With HSE06, we obtain for a nanosheet of ordered CrSiTe$_{0.5}$S$_{2.5}$ (remark: not the ground state; doubtful) an electron affinity of 4.2 eV.

With LDA, we obtain for a sheet of WMoO6 in Pmn21 (1 layer) (remark: doubtful) an electron affinity of 7.3 eV.

With HSE06@PBE, we obtain for the (0001) face of alpha-quartz SiO$_{2}$ in P3$_{2}$21 (12.7 Å film) an electron affinity of 4.0 eV. Experimentally, SiO2 (phase not stated) has an electron affinity of 0.9 eV.

With HSE06@PBE, we obtain for the (010) surface of SnSi2 in Imm2 (6.1 Å film, hydrogen-capped) an electron affinity of 3.4 eV.

With HSE06@PBE, we obtain for a nanosheet of orthorhombic ordered W$_{0.5}$Mo$_{0.5}$Se$_{2}$ in Pmma (2 layers) an electron affinity of 3.5 eV.

Calculations on the (11$\bar{2}$0) face of trigonal ordered In$_{0.5}$Al$_{0.5}$N in P3m1 (8.3 Å film) with PBE+D3(BJ) yield an electron affinity of 4.3 eV.

With HSE06@PBE, we obtain for a nanosheet of 2H-WTe$_{2}$ in P6$_{3}$/mmc (3 layers) an electron affinity of 3.4 eV.

With PBE+D3(BJ), we obtain for a sheet of Sn2PtS4Se2 in C2/m (1 layer) an electron affinity of 4.8 eV.

Calculations on the (11$\bar{2}$0) face of norsethite BaMgC$_{2}$O$_{6}$ in R$\bar{3}$m (5.1 Å film) with r²SCAN yield an electron affinity of 2.1 eV.

Calculations on the (0001) face of β-Si$_{3}$N$_{4}$ in P6$_{3}$/m (7.3 Å film) with PBEsol yield an electron affinity of 4.0 eV. When Si3N4 (amorphous) is measured, the electron affinity is 2.1 eV.

Calculations on the (11-20) surface of CuPt-ordered GaAlAs2 in R3m (12.2 Å film) with r²SCAN yield an electron affinity of 4.1 eV.

Calculations on a nanosheet of β-GaSe in P6$_{3}$/mmc (2 layers) with LDA yield an electron affinity of 4.1 eV. When GaSe (phase not stated) is measured, the electron affinity is 3.35 eV.

With HSE06@PBE, we obtain for the (010) surface of beta-Ga2Se3 in Cc (5.8 Å film) an electron affinity of 3.8 eV.

With rev-vdW-DF2, we obtain for a sheet of GeBiSbTe4 in R3m (1 layer) (remark: doubtful) an electron affinity of 5.0 eV.

With PBE, we obtain for the (11$\bar{2}$0) face of rhombohedral ordered Ga$_{0.5}$Al$_{0.5}$Sb in R3m (4.3 Å film) an electron affinity of 3.5 eV.

With LDA, we obtain for the (100) face of monoclinic Mg$_{5}$CdO$_{6}$ in C2/m (9.2 Å film) an electron affinity of 3.9 eV.

With PBEsol, we obtain for the (100) face of monoclinic ordered Hf$_{0.5}$Ti$_{0.5}$O$_{2}$ in C2/m (15.1 Å film) an electron affinity of 3.7 eV.

With HSEsol, we obtain for the (010) face of wolframite-type ScTaO$_{4}$ in P2/c (11.4 Å film) an electron affinity of 2.6 eV.

With HSE06@PBE, we obtain for the (110) face of orthorhombic HfSnS$_{4}$ in Imma (7.7 Å film) an electron affinity of 4.9 eV.

With LDA, we obtain for the (010) face of orthorhombic ZrO$_{2}$ in Pca2$_{1}$ (5.1 Å film) an electron affinity of 4.1 eV. Experiment gives ZrO2 (phase not stated) an electron affinity of 2.4 eV.

With PBEsol, we obtain for the (10-10) surface of AcN in P63mc (11.0 Å film) an electron affinity of 2.0 eV.

Calculations on the (010) face of monoclinic BaNCSCl in P2$_{1}$/m (4.6 Å film) with PBE yield an electron affinity of 2.3 eV.

With r²SCAN+D3(BJ), we obtain for a sheet of WMoS4 in Cm (2 layers) (remark: doubtful) an electron affinity of 4.2 eV.

With r²SCAN, we obtain for the (100) surface of SnGeSi in C2/m (12.4 Å film, hydrogen-capped) an electron affinity of 3.8 eV.

Calculations on the (010) surface of BiSb in P21/m (11.2 Å film) with PBE yield an electron affinity of 4.3 eV.

With PBEsol, we obtain for the (110) surface of zinc-blende SiGe in F-43m (9.8 Å film, hydrogen-capped) an electron affinity of 3.5 eV.

With LDA, we obtain for the (11$\bar{2}$0) face of trigonal ordered Si$_{0.5}$Ge$_{0.25}$Sn$_{0.25}$ in P3m1 (4.1 Å film, hydrogen-capped) an electron affinity of 3.0 eV.

Calculations on a sheet of Sn3S5Se with PBE (remark: doubtful) yield an electron affinity of 5.3 eV.

With PBEsol, we obtain for the (010) face of monoclinic ordered Ga$_{0.8}$Al$_{0.2}$As$_{0.8}$Sb$_{0.2}$ in Cm (4.1 Å film) an electron affinity of 3.7 eV.

With vdW-DF-C09, we obtain for the (11$\bar{2}$0) face of rhombohedral MgPbCSe in R3m (3.9 Å film) an electron affinity of 4.4 eV.

With PBE, we obtain for the (0001) face of rhombohedral Sc$_{2}$O$_{3}$ in R$\bar{3}$c (4.8 Å film) an electron affinity of 1.6 eV.

With r²SCAN, we obtain for the (100) face of tetragonal In$_{5}$P$_{3}$Bi$_{2}$ in I$\bar{4}$m2 (8.8 Å film) an electron affinity of 4.1 eV.